With DFT-PBEsol, we obtain for the neutral Ir vacancy in IrRhNiAl₃ (P3m1, No. 156) (36-atom supercell, referenced to the pure elements) a defect formation energy of 1.51 eV. With DFT-PBEsol, we obtain for a neutral Sn vacancy (8-fold site) in SrAu3Sn2 (P-1) (24-atom cell, from the pure elements) a defect formation energy of 1.46 eV.